crystal	space group	case	method	γ_surf [J m⁻²]
V2ZnAl	P4/mmm	(110) surface, 3.7 Å film	DFT (PBEsol)	1.95